Computed values

formula; space group; system; theory; remark; result
CaLaFe2O6; R32; neutral La_Ca defect, 40-atom host supercell; DFT-HSE06; -; "density of states within about 0.4 eV of the Fermi level 0.090 states/eV per atom; spin polarisation near the Fermi level 100 %; net spin moment of the cell 37 μB; largest spin moment on one atom 3.959 μB"
TiCoSi; P-62m; Fe_Co defect, 1 in every 9 substituted; DFT-HSE06; -; density of states within about 0.4 eV of the Fermi level 0.341 states/eV per atom
Mg14MnGa; P-6m2; neutral Ga_Mg defect (next to 1 Ga, 10 Mg and 1 Mn), 48-atom host supercell; DFT-PBEsol; -; "density of states within about 0.4 eV of the Fermi level 0.455 states/eV per atom; spin polarisation near the Fermi level -22.14 %; largest spin moment on one atom 3.832 μB"
Sn2AsTe; P-3m1; P_Te defect (site 2 of 2), 1 in every 9 substituted; HSE03; -; density of states within about 0.4 eV of the Fermi level 0.415 states/eV per atom
ZrIrCuAl; F-43m; neutral Al_Zr defect, 32-atom host supercell; BEEF-vdW; -; density of states within about 0.4 eV of the Fermi level 0.563 states/eV per atom
rocksalt ZrC; -; F_C defect, 1 in every 16 substituted; DFT-r2SCAN; -; density of states within about 0.4 eV of the Fermi level 0.200 states/eV per atom
Hf5Nb3CN7; Pm; -; mTASK; -; density of states within about 0.4 eV of the Fermi level 0.342 states/eV per atom
Cr15Co; Pm-3m; -; mBEEF; doubtful; "density of states within about 0.4 eV of the Fermi level 0.367 states/eV per atom; spin polarisation near the Fermi level 54.74 %; largest spin moment on one atom 2.832 μB"
Ga3NAsSb; Cm; -; HISS; -; density of states within about 0.4 eV of the Fermi level 0.044 states/eV per atom
Zr5Pb3; P63/mcm; neutral Pb vacancy, 32-atom cell; DFT-r2SCAN; -; density of states within about 0.4 eV of the Fermi level 0.730 states/eV per atom
Au4Sn2Sb; P21/m; Ag_Au defect (7-fold site), 1 in every 16 substituted; OFR2; -; density of states within about 0.4 eV of the Fermi level 0.422 states/eV per atom
CaCoO; P42/mmc; -; TM; -; "density of states within about 0.4 eV of the Fermi level 0.460 states/eV per atom; spin polarisation near the Fermi level -89.13 %; largest spin moment on one atom 1.180 μB"